Calculated properties

1. BaSrZrTiO6 (F-43m): SevenNet-l3i5+D3(BJ) (machine-learned potential) V/N 13.6 Å3/atom
2. Fe₂CoPd (P2/m, No. 10): PBE net magnetization 1.87 μB per atom
3. BaY₂Zr (P6̄m2, No. 187), +1% uniaxial strain parallel to [11̄00]: PBEsol (remark: doubtful) average electron speed at the Fermi level 2.380 10⁵ m/s
4. CrTi₃ZrN₅ (I4mm, No. 107): HSE06 largest local spin magnetic moment μ_spin 2.415 μ_B
5. AgBiPCl (Pm, No. 6), under 1.5 GPa: PET-MAD-S 1.6 (machine-learned potential) V/N 22.9 Å3/atom
6. tetragonal BaTiO₃ (P4mm, No. 99), (001) biaxial strain, ε = +1%: PET-OMAD-S (machine-learned potential) E(ε) − E(0) 2.163 meV atom⁻¹, avg. in-plane stress (+ = tension) 2.697 GPa
7. CdZnSe₂ (R3m, No. 160), +4.5% biaxial strain in (0001), no Poisson relaxation: PW91 E(ε) − E(0) 35.80 meV atom⁻¹, avg. in-plane stress (+ = tension) 4.290 GPa
8. Sr₂ZrMnO₆ (P4/mmm, No. 123): PET-OMat-S (machine-learned potential) (remark: not the ground state) bulk elastic modulus 139 GPa
9. IrAg (Cmmm, No. 65): PBEsol (remark: without LO-TO splitting) highest phonon wavenumber at q = 0 (without LO–TO splitting) 199 cm-1
10. CaSrGe₂O₆ (P4/mmm, No. 123): PBE frequency of the lowest Γ-point optical mode (negative values denote imaginary frequencies) 87.01 cm-1
11. B₂PN (P4̄m2, No. 115): MACE-MPA-0 (machine-learned potential) (remark: doubtful: it relaxed to a cell whose proportions differ from the given one's by over 8%) frequency of the lowest Γ-point optical mode (negative values denote imaginary frequencies) 313.3 cm-1
12. WMo (R3̄m, No. 166), under 6 GPa: PBE electronic DOS in a window of about ±0.2 eV centered on the Fermi energy 0.739 states/eV per atom, average electron speed at the Fermi level 6.917 10⁵ m/s